First-principles data

La3CuHfSe7 in P6_3 / DFT (r2SCAN) / V/N: 26.9 A^3/atom
SrAuSe2 in C2/m / DFT (r2SCAN) / ΔHf: -1.19 eV per atom
PbPtF6 in R-3m / SevenNet-0 (machine-learned potential) / V/N: 14.3 A^3/atom
C16H22O8 in P-1, under 2 GPa pressure / r²SCAN+D3(BJ) (remark: without LO-TO splitting) / highest-frequency Γ mode without LO–TO splitting: 3177 cm^-1